r2SCAN predicts that CuHgSBr (Pbam, orthorhombic) has a formation energy of -0.39 eV per atom.